Calculated properties

Crystal, Symmetry, Theory, Result
BiO6RhSb, "P-31c, No. 163", r2SCAN meta-GGA, C11 252 GPa; C12 118 GPa; C13 82.1 GPa; C33 132 GPa; C44 72.5 GPa; C15 20.3 GPa
Nb6VW5 intermetallic, "Immm, No. 71", r2SCAN meta-GGA, avg. Bader vol. (Nb) 14.9 Å³; avg. Bader vol. (V) 12.6 Å³; avg. Bader vol. (W) 19.8 Å³